Calculated properties

ZnP2 (P4_2/ncm) by r²SCAN+rVV10 -> theoretical band-gap energy 0.00 eV [experimental value: ZnP2 (black modification (type 2)): band gap = 1.6 eV (single crystal, 2 K, from C exciton series, E parallel to c)]